{"formula": "cadmium oxide (CdO)", "sg": "No. 194", "xc": "r²SCAN", "mean on-site interatomic force constant (IFC) for Cd [N/m]": 141, "mean on-site interatomic force constant (IFC) for O [N/m]": 131}
{"formula": "Ba2SiSe2S2", "sg": "No. 11", "xc": "r2SCAN+rVV10", "Ba RMS displacement per axis at 0 K [Å]": 0.044, "Si RMS displacement per axis at 0 K [Å]": 0.049, "Se RMS displacement per axis at 0 K [Å]": 0.047, "S RMS displacement per axis at 0 K [Å]": 0.062}